First-principles data

When the gas-phase insertion MoHCp(CO)3 + SiCl2 → Mo(SiHCl2)Cp(CO)3 is calculated with ωB97X-D3(BJ), the partial charge on the product's molybdenum atom (Hirshfeld scheme) is 0.28 e and the partial charge on the product's silicon atom (Hirshfeld scheme) is 0.18 e.